formula & symmetry & method & plasma energy ħω_p [eV] & square root of the mean-square Fermi velocity [×10⁵ m/s] & resistivity–mean free path product (ρλ) [×10⁻¹⁶ Ω m²] & min. plasma freq. [eV] & largest intraband plasma frequency [eV] & ρ$_{0λ}$ along the best axis [×10⁻¹⁶ Ω m²] \\
\hline
Zr$_4$Co$_3$Al$_{16}$ & P4/mmm & r²SCAN & 3.22 & 4.27 & 22.0 & 2.40 & 3.56 & 18.0 \\